Simulation summary

crystal & case & functional & remark & static isotropic electronic polarizability α_iso [Å³] \\
\hline
gaseous BMe2(acac) & name: (acetylacetonato)dimethylborane & ωB97M-V without VV10//ωB97X-D3(BJ) & not checked against measurements & 16.3 \\
gaseous SbMe2(NiPr2) & name: (diisopropylamido)dimethylantimony & ωB97M-V without VV10//ωB97X-D3(BJ) & not checked against measurements & 22.5 \\
gaseous Cu(nacnac)(NCMe) & name: (acetonitrile)(N,N'-dimethyl-2,4-pentanediiminato)copper & ωB97M-V without VV10//ωB97X-D3(BJ) & not checked against measurements & 24.7 \\
gaseous LaCl2(OEt) & name: dichloro(ethoxo)lanthanum & ωB97M-V without VV10//ωB97X-D3(BJ) & not checked against measurements & 15.2 \\